{"compound": "LaAu₁₀Ag₂", "space_group": "P1̄", "system": "Ni_Au defect (site 5 of 6), site fraction 1/20", "method": "DFT-r2SCAN", "substitutional energy [eV]": 0.9}
{"compound": "Ta4Mo5", "space_group": "I4/mmm", "method": "DFT-PBEsol", "compression modulus [GPa]": 248}